| crystal | symmetry | system | functional | remark | result |
|---|---|---|---|---|---|
| indium zinc oxide (amorphous, 1 In per 1 Zn) | - | O atom (bonded to 2 In and 2 Zn; 2.84 Å from the defect) at an O vacancy holding two H (charge +2; as one H on metal and a hydroxyl; the missing O was bonded to 2 In and 1 Zn; nearest metals Zn at 1.9 Å, In at 2.0 Å, In at 2.3 Å, In at 3.2 Å and In at 3.4 Å) | r2SCAN meta-GGA | such values missed their lab check; a learned potential made the glass; the sign means little, as η is near 1 | nuclear quadrupole coupling constant C_Q of ¹⁷O 1.65 MHz; η$_Q$ 0.90 |
| reduced-density amorphous InGaZnO$_4$ (ρ = 5.53 g cm⁻³) | - | O atom (bonded to 2 In and 1 Ga; 2.80 Å from the defect) at an O vacancy holding one H (charge -1; as H on metal; the missing O was bonded to 2 In and 1 Ga; nearest metals In at 1.4 Å, In at 2.1 Å, Ga at 2.7 Å, Ga at 3.2 Å and Zn at 3.2 Å) | HSE06 on r²SCAN geometries | such values missed their lab check; a learned potential made the glass; it may ionize in a larger cell; metals trap two of the electrons, and in HSE06 such forms are almost never as stable as charge +1 | nuclear quadrupole coupling constant C_Q of ¹⁷O 4.48 MHz |
| cubic SiC | F-43m, #216 | Shockley partial of 90° character, Burgers vector 1/6⟨112⟩, line along ⟨110⟩, glide plane (111), core structure: glide set, with the single-period reconstruction, dipole array with cores 15 Å apart | r2SCAN meta-GGA | this method missed its lab check | E$_{core}$ − E$_{core}$(lowest structure in r2SCAN), C/Si core average 0.083 eV/Å |
| monoclinic HfO2 | P21/c | H migration by the interstitial mechanism, path: the lowest for long-range travel within one plane, charge +1 | r2SCAN meta-GGA | a rival form or path lies close; not checked against measurements | diffusion barrier at -1.5% volume change under isotropic (hydrostatic) strain 0.551 eV; diffusion barrier at +1.5% volume change under isotropic (hydrostatic) strain 0.508 eV; migration energy at -2% biaxial strain in the (001) plane 0.524 eV; migration energy at +2% biaxial strain in the (001) plane 0.516 eV; migration energy at -1% strain under uniaxial stress along [100] 0.524 eV; migration energy at +1% strain under uniaxial stress along [100] 0.533 eV |
| H_i defect in amorphous In-Ga-Zn oxide, cation ratio In:Ga:Zn = 3:1:1 | - | sample #2, 168 atoms | HSE06 (relaxed in HSE06) + transition-state theory with r²SCAN prefactors | a learned potential made the glass; the activation energy is too high, to judge by measurements; the highest saddle's energy is only estimated | log10 diffusion coefficient (cm²/s) of the defect with charge +1 at T = 100 °C -18.3; log10 diffusion coefficient (cm²/s) of the defect with charge +1 at T = 200 °C -14.5; log10 diffusion coefficient (cm²/s) of the defect with charge +1 at T = 300 °C -12.2; log10 diffusion coefficient (cm²/s) of the defect with charge +1 at T = 400 °C -10.5 |
| non-crystalline SiOCN with 11 atom % H (represented by Si$_{40}$O$_{40}$N$_{18}$C$_{10}$H$_{14}$) | - | one CO molecule, at one cell's bottleneck, in a ring of 11 Si, 1 C, 3 N and 7 O atoms, centred 2.24 Å from the nearest atom of the undisturbed glass, closest contact C to H 2.34 Å | transition-state theory on r²SCAN+rVV10 | not checked against measurements; the glass is a bond-switching model; for the intact gas, which may also react with the glass; uncertain by an order of magnitude or more; a real film may be far more permeable | log10(P in mol/m/s/Pa) for the given cell, dilute-gas regime, 25 °C -17.7; log10(P in mol/m/s/Pa) for the given cell, dilute-gas regime, 200 °C -16.8; log10(P in mol/m/s/Pa) for the given cell, dilute-gas regime, 400 °C -16.2 |
| dissociation of adsorbed Si$_2$H$_6$ into 2 adsorbed SiH$_3$ on Cu(111) | - | - | harmonic transition-state theory on optB88-vdW//rev-vdW-DF2 | the same calculation in rev-vdW-DF2 missed its lab check on barriers; it probably has a faster way to split | log10(k$_{rev}$/s⁻¹) at 300 °C, per site at unit coverages 9.6; log10 of the reaction probability per gas-surface collision at 300 °C 0.0 |
| scission of surface-bound I2 to 2 surface-bound I atoms on the Al/Ni termination of NiAl(110) | - | - | RPBE//rev-vdW-DF2 | no saddle, as the path falls straight to the products; a reactant or product has no intact minimum | apparent barrier along the proposed path, referenced to the gas-phase reactant -1.55 eV |
| the aqueous cleavage of the Si-H bond of Si(GeH3)F2-H (a cluster model of SiGe) by HF | - | 3 further explicit waters, etchant at 1 mol/L, associative path | r²SCAN-D4/SMD//B3LYP-D4 | this method missed its lab check; the change with temperature is unreliable | log10 of the Eyring rate constant per bond (s⁻¹) at 80 °C and 1 M etchant 6.5 |
| non-crystalline In–Ga–Zn oxide with [In]:[Ga]:[Zn] = 1:1:2 | - | O atom (bonded to 2 Ga and 1 Zn; 2.83 Å from the defect) at an O vacancy holding one H (charge +1; as H on metal; the missing O was bonded to 1 Ga and 2 Zn; nearest metals Ga at 1.8 Å, Zn at 2.0 Å, Zn at 2.5 Å, Zn at 3.5 Å and Zn at 3.7 Å) | HSE06 on r²SCAN geometries | such values missed their lab check; a learned potential made the glass | nuclear quadrupole coupling constant C_Q of ¹⁷O 5.88 MHz |
| the reaction Mo(NH2)F6* → Mo(HF)(NH)F5* on Mo/N-terminated β-Mo2N(001) | - | - | harmonic transition-state theory on optB88-vdW//rev-vdW-DF2 | the same calculation in rev-vdW-DF2 missed its lab check on barriers; a bond is so stretched that an adsorbate may be little more than its pieces; only an estimate, as no saddle converged | decadic logarithm of the backward rate coefficient in s⁻¹ at 300 °C 7.5 |
| clean Ru(0001) surface | - | RuO4 adsorbed on a full inhibitor layer of aniline (bound by aniline → C6H6N* + ½ H2; 1.9 per nm²), less one molecule per cell,, 1.57 nm² slab cell, gas phase at 10 Pa | transition-state theory on r²SCAN+rVV10 | not checked against measurements; with estimated vibrations | log10 of the equilibrium fractional coverage of the molecular (non-dissociated) precursor state at 250 °C, ignoring its reactions 0.0 |
| orthorhombic Zn$_5$Sr | Pnma, #62 | r2SCAN-relaxed structure, b < c < a | GGA-PBEsol | - | ρλ along the a axis at constant λ 18.6 ×10⁻¹⁶ Ω m²; resistivity–mean free path product for transport along b, constant-λ approximation 18.9 ×10⁻¹⁶ Ω m²; (ρ₀λ)_c, constant mean free path 19.1 ×10⁻¹⁶ Ω m²; resistivity times electron mean free path (same λ for all states, from the directional mean of the conductivity) 18.8 ×10⁻¹⁶ Ω m² |
| reaction Ru(Me-amd)2(CO)2(g) + 6 Al(CH3CH(CH2)CH3)3(g) → RuAl6(s) + 6 CH3CH(CH3)CH3(g) + 25/2 CH3C(CH2)CH3(g) + 2 CH3CHNCH3(g) + 2 CO(g) + 2 NH3(g) | - | Me-amd: N,N'-dimethylacetamidinate | r²SCAN+rVV10//rev-vdW-DF2 | this method missed its lab check, putting depositions too far uphill | ΔE$_{rxn}$ (electronic) 3.23 eV; Gibbs free energy of reaction at 200 °C and 1 bar partial pressure of each gas -10.39 eV; Gibbs free energy of reaction at 300 °C and 1 bar partial pressure of each gas -13.02 eV; Gibbs free energy of reaction at 400 °C and 1 bar partial pressure of each gas -15.62 eV |
| quartz (SiO$_2$) | P3$_2$21, #154 | F–P defect pair (F$_{i}$–P$_{Si}$), charge +1, spin 1/2, about C1 symmetry, nucleus: O with 2 Si at 1.63 to 1.65 Å, 2.18 Å from the atom with the most spin | r²SCAN on HSE06 geometries | HSE06, which gave the structure, may spread the hole too far; in a test radical the isotropic part was over 25% off the all-electron value | isotropic ¹⁷O hyperfine constant A$_{iso}$ -70.3 MHz; ¹⁷O anisotropic hfi parameter (A∥ − a)/2 -35.7 MHz |
| ZrCl4 adsorbed on bare Rh(111) | - | coverage 1.01 per nm², intact | rev-vdW-DF2 | the same calculation in r2SCAN+rVV10 missed its lab check | adsorption energy (negative if bound) -2.31 eV |
| Ir(CH$_2$CHCCH$_2$)(ads) on Ir(211) | - | - | RPBE//rev-vdW-DF2 | the same calculation in rev-vdW-DF2 missed its lab check | formation energy with Ir(s), CH$_4$(g) and H$_2$(g) as reference states 4.24 eV |
| O at the Σ7 (321)[-111] symmetric tilt grain boundary in bcc W | - | one solute atom per 0.94 nm² | RPBE | only its sign in r2SCAN was checked against measurements | Rice-Wang ΔW$_{sep}$ per solute, no solute migration to a better surface site after cleavage (< 0 embrittling) -2.60 eV |
| O_i in amorphous In$_2$O$_3$ | - | site that at defect charge 0 hosts a peroxo group, with two O–In bonds of 2.13 and 2.21 Å from one O and two of 2.18 and 2.28 Å from the other | HSE06 (relaxed in HSE06) | a learned potential made the glass; not checked against measurements, and a related check on crystals missed; one site in one model | charge-state transition level (0/-) under the CBM -0.09 eV; charge-state transition level (-/2-) under the CBM 0.81 eV; charge-state transition level (0/2-) referenced to the VBM 1.70 eV; charge-state transition level (0/-) referenced to the VBM 2.15 eV; charge-state transition level (-/2-) referenced to the VBM 1.25 eV |
| gas-phase ion-pair formation e⁻ + AsH2(OtBu) → AsH(OtBu)⁺ + H⁻ + e⁻ | - | - | r²SCAN-D4//ωB97X-D3(BJ) | not checked against measurements | reaction threshold energy from thermochemistry at 0 K 9.69 eV |
| wz-GaN:Mg,Ge with 8.33% Mg and 8.33% Ge as percentages of all cation sites | - | zero pressure, one Ga$_{40}$Mg$_4$Ge$_4$N$_{48}$ SQS | r2SCAN meta-GGA | not checked against measurements | static relative permittivity ε$_r$ normal to c at constant strain 9.68; c-axis static dielectric constant, strain-clamped 10.75 |
| an adlayer of CH3C on Pt(111) | - | 1.29 nm² cell | optB88-vdW//rev-vdW-DF2 | - | ΔE$_f$ per adsorbate at 9.3 nm^-2 vs. CH$_4$(g) and H$_2$(g), mean 1.80 eV; ΔE$_f$ per adsorbate at 10.1 nm^-2 vs. CH$_4$(g) and H$_2$(g), mean 1.95 eV; ΔE$_f$ per adsorbate at 10.9 nm^-2 vs. CH$_4$(g) and H$_2$(g), mean 2.11 eV |
| gas-phase ion-pair formation e⁻ + MoCl3(NCMe) → MoCl3⁻ + MeCN⁺ + e⁻ | - | NCMe: acetonitrile | ωB97M-V//ωB97X-D3(BJ) | not checked against measurements | reaction threshold energy from thermochemistry at 0 K 10.11 eV |
| MFM capacitor at V = 0 (film: Pca21 Hf$_{0.5}$Zr$_{0.5}$O$_2$ (001), both electrodes: W (110)) | - | 8 cation planes thick, ordered alloy, bcc W strained to fit the film, abrupt single-domain model, polarization counted from cubic fluorite, with 1/2 O removed and 1/2 N added for each outermost cation at its top interface, at the top electrode | TASK on r²SCAN+rVV10 geometries | the same calculation in r2SCAN+rVV10 missed its lab check; includes any change in the interface's bonding | ferroelectric modulation of the electron barrier height (polarisation away from minus towards the electrode) 0.47 eV |
| a-Si$_3$N$_4$ (4.3 NH$_2$/nm², 4.3 NH/nm²) after the reaction N-H* + MoO$_2$Br$_2$ → N-MoO$_2$Br* + HBr | - | reaction MoO2Br* + H2 → MoHO2* + HBr, 1.16 nm² surface unit cell | optB88-vdW//r²SCAN+rVV10 | not checked against measurements; its edge-sharing tetrahedra may be unusually reactive; one patch of a glass that a learned potential made; the precursor's own reaction is doubtful; the slab has a lower form | reaction barrier from the adsorbed state 1.17 eV; transition-state level, with the zero of energy at the separated reactants 1.04 eV; net reaction energy with reactants and products at infinite separation 1.45 eV |
| polar dissociation of an isolated GeF$_3$(OH) molecule to GeF$_3$⁺ and OH⁻ by electron impact | - | - | PBE0-D3(BJ)//ωB97X-D3(BJ) | not checked against measurements | reaction threshold energy from thermochemistry at 0 K 12.81 eV |
| Cr_Mo–H_ad complex in free-standing monolayer 2H-MoS$_2$ | - | - | r²SCAN+rVV10 | not checked against measurements | binding energy of the complex (energy cost of separating the pair) for neutral defects 0.85 eV |
| monoclinic ordered Sc$_{0.125}$Al$_{0.875}$N | Cm, #8 | interstitial Si, ordered phase of the alloy | HSE06 hybrid DFT | a lower state may be missing; not converged with the cell's size; the host's gap may be too narrow; this method missed its lab check | charge-state transition level (-/2-) referenced to the VBM 4.21 eV; charge-state transition level (-/2-) under the CBM 1.16 eV |
| fluorite-type CoSi$_2$ | - | migration of the Ti$_{Co}$–Vac$_{Co}$ pair, path: the lowest for long-range travel | GGA-PBEsol | not checked against measurements | migration barrier 2.85 eV; volume of migration, defined as +∂E$_m$/∂p 6.2 Å3; biaxial strain sensitivity of the activation energy for migration, (001) plane, tension positive, signed minimum over orientations -188 meV/%; maximum ∂E$_m$/∂ε$_{biax}$ over orientations, (001) plane, tensile strain positive 70 meV/%; min. dE_m/dε over orientations (uniaxial stress ∥ [100], tensile ε > 0) -98 meV/%; (∂E$_m$/∂ε)_max over orientations, uniaxial stress along [100], tension positive 62 meV/% |
| gas-phase dissociative ionization e⁻ + SiH2(iPr) → SiH2 + iPr⁺ + 2 e⁻ | - | - | PBE0-D3(BJ)//ωB97X-D3(BJ) | not checked against measurements | reaction threshold energy from thermochemistry at 0 K 9.92 eV |
| BaAu2In2 | Pnma | r2SCAN structure, axes b < a < c | GGA-PBEsol | - | Fermi velocity averaged over the Fermi surface 4.99 ×10⁵ m/s |
| the gas-phase reaction SiH3OCH3 → SiHOCH3 + H2 | - | - | ωB97M(2)//PBE0-D3(BJ) | not checked against measurements | ΔH$_r$(T = 298 K) 178.2 kJ/mol |